Computed values

[r2SCAN+U] Cu1 Fe1 O5 Sc2 (Pmma): bulk modulus B = 146 GPa
[r2SCAN+U] Al4 B4 Mg1 O16 V3 (Pm): mean atomic volume = 9 Å³ per atom